Computed values

r2SCAN+rVV10 run on Mg₃TeSe₂ in P3̄m1, (011̄2)-oriented surface finished: E_vac − E_VBM = 4.59 eV
r2SCAN+rVV10 run on MgHg2Se3 in Cc finished: ρ = 6.56 g/cm³, E_hull (compound itself excluded from the hull) = 36 meV atom⁻¹, E_coh = 2.52 eV/atom
DFT-r2SCAN run on Pr₃Ni₄As₄ in Immm (remark: 4f moments left out) finished: net magnetization = 0.00 μB/atom
DFT-r2SCAN run on BeGeAsP in Cc, (223̄)-oriented surface finished: E_surf = 1.06 J/m2
r2SCAN+rVV10 run on CIF3 in Cmce finished: computed band gap = 3.72 eV
DFT-r2SCAN run on CuIn₃ in P2₁/m, (011)-oriented surface finished: WF = 4.16 eV
r2SCAN+rVV10 run on Cu2CdSiSe4 in I-42m finished: area fraction of {001} facets in the Wulff shape = 21.9 %
DFT-HSE06 run on Sr₃TiO₅ in I4/mcm finished: computed band gap = 4.60 eV